compound, space group, functional, remark, result
orthorhombic CsGd2AgS4, "Cmcm, #63", Boltzmann equation in r²SCAN+rVV10, without scattering by spins, ratio of the best direction's lattice thermal conductivity to the worst's at 300 K by the Boltzmann equation in r2SCAN 1.63; lattice thermal conductivity in its worst direction at 300 K by the Boltzmann equation in r2SCAN 1.92 W/(m K); mean lattice thermal conductivity in r2SCAN with dispersion forces at 300 K 2.34 W/(m K)
monoclinic RbCu3Se2, "C2/m, #12", r²SCAN+rVV10, -, shear modulus 18 GPa; Young's modulus 48 GPa